GGA-PBEsol predicts that PbGeCSi [P3m1, #156] has a density of states within about 0.4 eV of the Fermi level of 0.147 states/eV per atom.

r²SCAN gives Ga_Si (next to 6 Ti) in Ti2TaC2Si [P3m1, #156] (25% Ga) a density of states within about 0.4 eV of the Fermi level of 0.334 states/eV per atom.

revTPSS gives CoCu intermetallic [P4/mmm, #123] a density of states within about 0.4 eV of the Fermi level of 0.837 states/eV per atom, a spin polarisation near the Fermi level of -63.36 % and a largest spin moment on one atom of 1.711 μB.

revPBE gives V_W⁰ in WGeSi [I4mm, #107] (27-atom cell) (remark: doubtful: the average over energy may be far from the value at the Fermi level itself, and can even change the other way) a density of states within about 0.4 eV of the Fermi level of 0.193 states/eV per atom.

AM05 predicts that a neutral N vacancy (next to 4 Ti and 2 Zr) in Zr3Ti5N4 [Amm2] (24-atom cell) has a density of states within about 0.4 eV of the Fermi level of 0.639 states/eV per atom.

r²SCAN gives Ti substituting for Zr (site 2 of 2) in Zr3Ta2C5 [C2/m] (1 in 9) (remark: doubtful) a density of states within about 0.4 eV of the Fermi level of 0.259 states/eV per atom.

r2SCAN+SOC predicts that Te substituting for S in lautite (CuAsS) [Pnma] (1 in 8) has a density of states within about 0.4 eV of the Fermi level of 0.092 states/eV per atom.

GGA-PBE gives the titanium aluminum nitride Ti3AlN4 [P-43m, #215] a density of states within about 0.4 eV of the Fermi level of 0.516 states/eV per atom.

GGA-PBEsol gives As_P in strontium iridium phosphide SrIrP [P213, #198] (25% As) a density of states within about 0.4 eV of the Fermi level of 0.251 states/eV per atom.

GGA-PBE predicts that PtPd2NiSiGe3 [Pm] has a density of states within about 0.4 eV of the Fermi level of 0.282 states/eV per atom.

LAK gives Sn2GeSi [P3m1, #156] a density of states within about 0.4 eV of the Fermi level of 0.084 states/eV per atom.

LAK gives Pd2GeSi [Pmn21] a density of states within about 0.4 eV of the Fermi level of 0.251 states/eV per atom.

r²SCAN predicts that the nickel ruthenium silicide NiRuSi4 [P4/mmm, #123] has a density of states within about 0.4 eV of the Fermi level of 0.298 states/eV per atom.

revPBE predicts that the lithium thallium telluride Li3TlTe3 [Pm-3m, #221] has a density of states within about 0.4 eV of the Fermi level of 0.415 states/eV per atom.

optB88-vdW gives the tantalum niobium tungsten sulfide TaNbW2S8 [P1, #1] (remark: doubtful) a density of states within about 0.4 eV of the Fermi level of 0.412 states/eV per atom.

WC predicts that Y_Zr in C15 Mo2Zr (1 in 8) has a density of states within about 0.4 eV of the Fermi level of 0.682 states/eV per atom.